| Crystal | Space group | Case | Functional | Remark | Result |
|---|---|---|---|---|---|
| amorphous In-Ga oxide (In:Ga = 1:2) | - | O atom (bonded to 1 In and 1 Ga; 2.88 Å from the defect) at interstitial H (charge -1; as H on metal; nearest metals Ga at 1.6 Å, In at 1.9 Å, Ga at 2.9 Å, Ga at 3.3 Å and In at 3.6 Å) | LAK on r2SCAN geometries | such values missed their lab check; a learned potential made the glass; usually not the lowest form at this charge | C_Q(¹⁷O) -5.37 MHz |
| In-Zn-O in the amorphous phase (In:Zn at. ratio 1:5) | - | Zn atom (bonded to 4 O at 1.88 to 2.02 Å), quenched sample no. 4, free of defects | DFT (r2SCAN) | such values missed their lab check; a learned potential made the glass | ⁶⁷Zn C_Q -22.8 MHz; quadrupole asymmetry parameter η 0.73 |
| gas-phase dissociative ionization e⁻ + MnCp(CO)(OH2) → MnCp(CO)⁺ + H2O + 2 e⁻ | - | - | r2SCAN-D4//ωB97X-D3(BJ) | not checked against measurements; a ground state's spin is unsure | Eth (thermochemical, 0 K) 6.66 eV |
| non-crystalline In–Ga–Zn oxide with [In]:[Ga]:[Zn] = 1:1:2 | - | Zn atom (bonded to 4 O; 3.18 Å from the defect) at an O vacancy (charge +2; the missing O was bonded to 2 In and 2 Zn; nearest metals Zn at 2.3 Å, In at 2.3 Å, In at 2.4 Å, Zn at 2.9 Å and Zn at 3.2 Å) | DFT (r2SCAN) | such values missed their lab check; a learned potential made the glass; includes a lasting rearrangement of the glass | ⁶⁷Zn C_Q 25.9 MHz; quadrupole asymmetry parameter η 0.62 |
| (CH3)3SiN(CH3)2 adsorbed on bare Au(111) | - | molecular adsorption, coverage 0.86 nm⁻² | vdW-DF2 | the same calculation in r2SCAN+rVV10 missed its lab check; the real surface's reconstruction is left out | E_slab+ads − E_slab − E_ads,free -0.70 eV |
| Cl adatom on the Ni-terminated (100) facet of δ-Ni2Si, with lattice parameters b < a < c and 15.3 Si atoms per nm² preadsorbed | - | supercell area of 1.05 nm² | rev-vdW-DF2 | - | Bader net charge Q_ads -0.74 e; work function change upon adsorption, ΔΦ 0.24 eV; maximum harmonic vibrational wavenumber of the adsorbate 292 cm⁻¹ |
| TiC | Fm-3m | He_i migration, host C pushed off its site and replaced by He in the relaxed initial state | RPBE + harmonic transition-state theory on rescaled r2SCAN geometries and vibrations | not checked against measurements; most of the impurity would be trapped at vacancies, so a measured diffusivity would be lower; reaching this path from the most stable site may cost more | base-10 logarithm of the diffusivity D (m²/s) at 100 °C -28.2; base-10 logarithm of the diffusivity D (m²/s) at 400 °C -19.2; base-10 logarithm of the diffusivity D (m²/s) at 800 °C -15.1; activation energy for diffusion from the Arrhenius slope at 400 °C 1.49 eV; log₁₀[D₀/(m² s⁻¹)] at 400 °C -8.1 |
| w-AlN | - | point defect O_i, M_tot = 1 μ_B at q = -1, M_tot = 0 μ_B at q = -2, metastable state at q = -1 | DFT (r2SCAN) | one charge is never the lowest (negative U); this method missed its lab check | (2-/1-) CTL above the VBM 1.93 eV; (2-/1-) CTL below the CBM 2.97 eV |
| non-crystalline In–Ga–Zn oxide with [In]:[Ga]:[Zn] = 2:1:3 | - | Ga atom (bonded to 4 O; 3.80 Å from the defect) at an O vacancy (charge +2; the missing O was bonded to 2 In and 1 Zn; nearest metals Zn at 2.4 Å, Zn at 2.6 Å, In at 2.7 Å, In at 3.0 Å and In at 3.1 Å) | DFT (r2SCAN) | not checked against measurements; a learned potential made the glass; without the cell's charged background, about 0.2 eV higher per unit of positive charge; with the core hole its sign may differ | Ga 1s binding energy shift without final-state effects, relative to the Ga average in the defect-free film -0.15 eV; Ga 1s binding energy shift without final-state effects, relative to the same atom in the absence of the defect -0.18 eV |
| GaN | P63mc | substitutional Cu on the Ga site at a pure-edge threading dislocation (b = a), Burgers vector 1/3⟨11-20⟩, line along [0001], glide plane (1-100), core structure: 8 ring, one defect per 10.4 Å of line | HSE06 on r2SCAN geometries | the same calculation in r2SCAN missed its lab check in Si; the clean core has a lower form, which was corrected for | dislocation binding energy for a Fermi level 0.65 eV above the valence band maximum, positive if attractive 1.79 eV; dislocation binding energy for a Fermi level 2.84 eV above the valence band maximum, positive if attractive 1.80 eV |
| Cu at the Σ19 (331)[1-10] symmetric tilt grain boundary in fcc Al | - | interstitial, 2.88 solute atoms per nm² | r2SCAN + Landauer transport | this method missed its lab check on pure metals' clean boundaries; may not be converged | solute contribution to the specific grain boundary resistance 0.056 fΩ m²; areal resistance 0.429 fΩ m²; mean electron reflection probability 37.1 %; area-normalised Landauer conductance, G/A 0.8642 ×10¹⁵ S/m² |
| inward diffusion of H at the Mo(111) surface | - | the most weakly bound atom of an adsorbed layer of 9.7 H atoms/nm² (5 per cell), with the others left on the surface, from its most stable site on the surface to that up to 2.15 Å deep, no tunneling | BEEF-vdW + harmonic transition-state theory on rescaled rev-vdW-DF2 geometries and vibrations | not checked against measurements | log₁₀(k/s⁻¹) at 200 °C -0.3; log₁₀(k/s⁻¹) at 300 °C 2.0; log₁₀(k/s⁻¹) at 400 °C 3.6 |
| a-HfO2 between platinum (111) contacts | - | Hf atom (bonded to 5 O at 2.03 to 2.12 Å and 2 Pt at 2.95 to 3.15 Å; 4.2 Å from the defect's centre; 2.7 Å into the amorphous HfO2 from the electrode's outer plane) at H on O's site (1.9 Å into the amorphous HfO2 from the electrode's outer plane) in a stack | PBEsol ΔSCF on r2SCAN geometries | atoms' shifts narrowly missed their lab check; one small model of the interface; the stack has a lower, rebuilt form; includes a wider rearrangement of the stack; atoms move off their sites; the shift's zero is unsure by a few tenths of an eV; the frozen core made Hf's shifts 21% too large in test molecules | Hf 4f core-level shift relative to the mean binding energy 3 to 5.5 Å from the metal in defect-free amorphous HfO2 -0.33 eV; initial-state part of the Hf 4f XPS chemical shift, measured from the mean line position 3–5.5 Å away from the metal in amorphous HfO2 with the defect absent 0.03 eV; final-state component of the Hf 4f CLS vs. the mean line in defect-free a-HfO2 at 3–5.5 Å from the metal -0.36 eV |
| Si(110) with a single hydrogen atom chemisorbed on each first-layer silicon atom | - | etch step F2(g) → F (on the site's neighbour Si) + F (on the site's own Si), with the surface's Si-Si (the named bond) parted (the first reaction of F2 near the Si-Si chain bond of (*Si)(*SiH)2SiH), cell area 1.25 nm² | r2SCAN+rVV10 | not checked against measurements | relative energy of the product (separated reactants = 0) -6.88 eV |
| Al2Pt | Fm-3m | Cu dissolved, element-rich limits at μi = μi(pure element) or where a vacancy formation energy reaches zero, other compounds neglected | DFT (r2SCAN) | this method missed its lab check | Pt-rich equilibrium activation enthalpy of diffusion via V_Al, with its most stable site as the zero of energy 1.97 eV; activation energy for Al-vacancy-mediated diffusion at equilibrium under Al-rich conditions, referenced to the most stable site 5.50 eV |
| Σ = 5 (310) symmetric tilt boundary about [001] in fcc copper decorated with substitutional zinc | - | areal density of 1 Zn per 0.20 nm² of interface, extension normal to the interface at 0 K, in-plane cell vectors frozen, 40-site bicrystal, minimum width 3.6 Å, interfaces 12 Å apart, strain relative to the Zn-free bicrystal length, tensile stress positive | DFT (PBEsol) | - | normal stress at 16.5% strain 18.3 GPa; normal stress at 17.25% strain 18.6 GPa |